| formula | space group | case | functional | surface energy [J/m2] |
|---|---|---|---|---|
| (100) In2AlN3 surface | #36 | 10.2 Å thick | DFT-PBEsol | 1.6 |